First-principles data

Crystal, Symmetry, Case, Functional, Remark, Static dielectric constant ε0, lab value
scheelite calcium tungstate, -, "+1.5% shear, axes [001] and [110]", r²SCAN, -, 10.4, "unstrained CaWO4 (I41/a): static permittivity 10 (ceramic, microwave frequency)"
Mg2AgAlSe4, I-42m, +1.6% biaxial strain in the (001) plane, r²SCAN, -, 7.5, -
BeC4HgN4S4, "I-4, #82", -, r²SCAN, -, 5.2, -
NaLi2KI4, I-42m, -, r²SCAN, -, 4.5, -
IrLiSe2, "P-3m1, #164", -, GAM, doubtful, 21.9, -
θ-alumina, "C2/m, #12", (001) plane strained biaxially by -2%, GGA-PBEsol, -, 8.8, unstrained Al2O3 (R-3c): static permittivity 9.7 (96% alumina ceramic)
rhodium trifluoride (RhF3), "R-3c, #167", -, GGA-PBEsol, doubtful, 9.3, -
Br2I4Na2Th, "C2/m, #12", -, GGA-PBEsol, -, 6.8, -
Cu2MgS4Si, "I-42m, #121", "(001) plane strained biaxially by +2.25%, remaining dimensions unchanged", GGA-PBEsol, -, 9.5, -
wurtzite CdSe, P63mc, +0.75% uniaxial strain along [11-20], r²SCAN, doubtful, 9.9, unstrained CdSe (P63mc): static permittivity 9.7
I4K2Se, "I4/mmm, #139", -, GGA-PBEsol, -, 8.7, -
At2Cs2K2O, "I4/mmm, #139", -, GGA-PBEsol, doubtful, 7.4, -
AlInTe3, "Cc, #9", -, GGA-PBEsol, doubtful, 14.5, -
Sc2In2GaN5, R-3m, -, r²SCAN, -, 41.9, -
HgZn4S5, I-4, -0.8% biaxial strain in the (001) plane, GGA-PBEsol, -, 10.6, -
RbScTe2, "P63/mmc, #194", (0001) plane strained biaxially by +1.6%, r²SCAN, -, 14.3, -
Ba2FN, "R-3m, #166", under 6 GPa pressure, GGA-PBEsol, doubtful, 214.8, -
hexagonal La2O3, P-3m1, -0.75% uniaxial strain along [1-100], r²SCAN, -, 25.9, "unstrained La2O3 (hexagonal, P-3m1): static permittivity 30"
Sr2RuH6, Fm-3m, +1% biaxial strain in the (001) plane, r²SCAN, -, 10.1, -
K3ClBr2, P-3m1, -, r2SCAN+D4, -, 4.7, -
La2Na2S3Se, "Cm, #8", -, r²SCAN, -, 14.0, -
O3Sr, "Aea2, #41", "+4.5% shear, axes [100] and [010]", GGA-PBEsol, -, 10.2, -
BeZnSe2, Pmn21, -, r2SCAN+D3(BJ)-ATM, -, 8.5, -
AsB6P3Sb2, "P1, #1", -, GGA-PBEsol, doubtful, 10.9, -